Computed values

Task: estimate the r2SCAN+rVV10 result for a free-standing (111) slab of polar orthorhombic (Pca21) ZrO2 with 3 cation layers (polar axis [001], no adsorbates) (remark: not checked against measurements; includes the effect of the field from its faces' net charge).
Answer: excess normal force per unit width per face along the 7.17 Å cell edge (positive in tension) 3.10 N/m, excess in-plane normal force per unit width per face perpendicular to the 7.17 Å cell edge (positive in tension) 2.44 N/m and per-face excess shear stress magnitude along the 7.17 Å cell vector 0.27 N/m